We ran r²SCAN on Sc2RuAl3 (P63/mmc) (remark: the magnetic order is undecided) and found that its total magnetic moment per atom is 0.08 μB/atom.
When indium(I) sulfide (P$\bar{3}$m1, trigonal) is calculated with r²SCAN, the r2SCAN Fermi-surface spread of the superconducting gap Δ$_k$, including any spin-orbit correction is 32 %, the defect-free London length λ$_L$ calculated with r2SCAN, including the spin-orbit correction if any is 58 nm, the coherence length ξ of the defect-free superconductor from r2SCAN, with any correction for spin-orbit interaction is 81 nm, the λ⟨ω²⟩ (r2SCAN, with any SOC correction) is 154 meV², the logarithmic average phonon frequency ω$_{log}$ in r2SCAN, including any spin-orbit correction is 9.5 meV and the J$_d$ (clean limit) is 37 MA/cm².
When SrBiFeTiO$_6$ (R3, rhombohedral) is calculated with r²SCAN, the density is 6.66 g/cm^3, the energy above the lowest-energy combination of other phases is 28 meV/atom and the energy of cohesion is 5.49 eV atom⁻¹.
We ran r²SCAN on BaPd$_2$Ga (Pmmn, orthorhombic) and found that its total magnetic moment per atom is 0.00 μB/atom.
We ran r²SCAN+U on VSiO$_3$ (R$\bar{3}$, rhombohedral) and found that its total magnetic moment per atom is 0.00 μB/atom.
When the (2 1 1) KInSe$_2$ surface (I$\bar{4}$2d, tetragonal) is calculated with r²SCAN+rVV10, the surface formation energy is 0.49 J m-2.
When hexagonal InGaO$_3$ (temperature: 300, grain: 20) is calculated with Boltzmann equation in PBEsol, the mean κ$_L$ at 300 K (BTE, PBEsol) is 21.47 W m⁻¹ K⁻¹, the smallest eigenvalue of κ$_{lat}$ (PBEsol, phonon BTE, T = 300 K) is 20.36 W m⁻¹ K⁻¹, the ratio of highest to lowest directional lattice thermal conductivity at 300 K from the Boltzmann transport equation with PBEsol is 1.08, the phonon ⟨Γ/ω⟩ at 300 K (PBEsol, BTE) is 1.70 %, the coherence fraction κ$_C$/κ$_L$ at 300 K (PBEsol, BTE) is 1.00 % and the PBEsol mean LTC in 20 nm grains at 300 K from Boltzmann transport theory is 6.45 W m⁻¹ K⁻¹.
When silicon is calculated with r²SCAN, the lattice contribution to the thermal conductivity at 300 K, maximized over direction (Boltzmann equation, r2SCAN functional) is 159.71 W m⁻¹ K⁻¹ and the r2SCAN gain in phonon thermal conductivity at 300 K with all elements monoisotopic is 6.2 %.
We ran r²SCAN, from the optical spectrum on Y$_3$InN (Pm$\bar{3}$m, cubic) and found that its intraband plasma frequency is 3.14 eV.
We ran Eliashberg theory (on r²SCAN's linear response, with PBEsol's spin-orbit correction) on Hf2Te (P63/mmc) and found that its r2SCAN electronic specific heat coefficient γ, including any spin-orbit correction is 3.12 mJ/(mol K²), its superconducting transition temperature from anisotropic Eliashberg theory in r2SCAN, including any correction for spin-orbit coupling is 0.0 K, its r2SCAN electron-phonon coupling constant λ including any spin-orbit correction is 0.22, its superconducting critical temperature T$_c$ (isotropic Migdal–Eliashberg, r2SCAN, with any spin–orbit coupling correction) is 0.0 K, its product λ⟨ω²⟩ of EPC constant and mean square phonon frequency is 32.4 meV² and its logarithmic average phonon frequency ω$_{log}$ in r2SCAN, including any spin-orbit correction is 10.5 meV.
When the (10$\bar{1}$0) Ta$_2$Ni$_3$Ga surface (P6$_3$/mmc, hexagonal) is calculated with r²SCAN, the surface formation energy is 2.50 J m-2.
When K$_2$CuAs (Cmcm, orthorhombic) is calculated with HSEsol, the volume is 27.3 Å³/atom.
We ran r²SCAN on CdSc2S4 (Fd-3m) and found that its shear modulus is 27 GPa and its modulus of elasticity is 72 GPa.
We ran the Boltzmann equation for a metal (on r²SCAN's electron-phonon coupling, with PBEsol's spin-orbit correction) on Hf$_2$Ta$_2$C$_3$ (C2/m, monoclinic) and found that its electron MFP at 300 K (r²SCAN, incl. SOC correction if any) is 8.3 nm, its phonon contribution to the electrical resistivity at 300 K is 23.26 μΩ cm, its r2SCAN resistivity of a square wire of width 8 nm at 300 K, including any spin-orbit correction is 31.7 μΩ cm, its Drude momentum relaxation time of electrons at 300 K in r2SCAN, with any spin-orbit coupling correction included is 14.5 fs, its resistivity along the most resistive direction divided by that along the least resistive (r²SCAN, any spin-orbit correction included) is 2.01 and its ρ$_{ph}$(300 K) along the best-conducting direction (r2SCAN, SOC-corrected where applicable) is 16.18 μΩ cm.
When Al$_8$SiO$_{14}$ (Pmc2$_1$, orthorhombic) is calculated with r²SCAN, the bulk elastic modulus is 124 GPa.
When SnP4O12 (Pbcn) is calculated with HSE06, on the structure from r²SCAN, the high-frequency dielectric constant (HSE06) is 2.37.